{"formula": "Cs2BaSn2S4", "sg": "C2/m", "case": "neutral Cs vacancy, 27-atom cell, from the pure elements", "xc": "rev-vdW-DF2", "remark": "doubtful: it includes the strain energy of another functional's geometry", "E_form [eV]": 2.5}
{"formula": "Ba3CaZn2N2Sb2", "sg": "Pm", "xc": "WC", "average volume per atom [Å³ per atom]": 26}
{"formula": "CaNi2P4", "sg": "Fddd, No. 70", "case": "(010) face, 6.9 Å thick", "xc": "DFT (r2SCAN)", "average nearest-neighbor distance ⟨dNN⟩ [Å]": 2.223, "slab thickness d between the centres of the outermost atoms [Å]": 5.773, "min. internuclear distance [Å]": 2.079}
{"formula": "BaY4In5", "sg": "P4/mmm, No. 123", "case": "(110) face, 8.0 Å thick", "xc": "hybrid DFT (HSE06)", "remark": "doubtful: it includes the strain energy of another functional's geometry", "surface energy [J/m2]": 0.8}
{"formula": "Na2Cu2ZrS4", "sg": "C2/m, No. 12", "case": "(010) face, 5.5 Å thick", "xc": "AM05", "remark": "doubtful: it includes the strain energy of another functional's geometry", "surface energy [J/m2]": 0.8}
{"formula": "Sc5Pt4Sn", "sg": "P4/mmm, No. 123", "case": "(110) face, 9.2 Å thick", "xc": "DFT (r2SCAN)", "average nearest-neighbor distance ⟨dNN⟩ [Å]": 2.781, "slab thickness d between the centres of the outermost atoms [Å]": 7.186, "min. internuclear distance [Å]": 2.628}
{"formula": "CaPd2Zn2", "sg": "I4/mmm, No. 139", "case": "(100) face, 4.1 Å thick", "xc": "hybrid DFT (HSE06)", "calculated VBM–CBM gap [eV]": 0.0}
{"formula": "HfTeH2", "sg": "R3m, No. 160", "case": "neutral H vacancy defect (Vac_{H}) (site 1 of 2), 64-atom supercell, referenced to the pure elements", "xc": "LAK", "remark": "doubtful: it includes the strain energy of another functional's geometry", "E_form [eV]": 0.3}